* Ta3Nb2C2N3 [P3m1], Zr replacing Ta (site 1 of 3), 1 in every 12 substituted: r2SCAN a 2.995 Å, unit cell dimension c 14.35 Å, mean distance between the dopant and its 6 nearest neighbours 2.300 Å, lattice volume change on a per-atom basis 0.736 %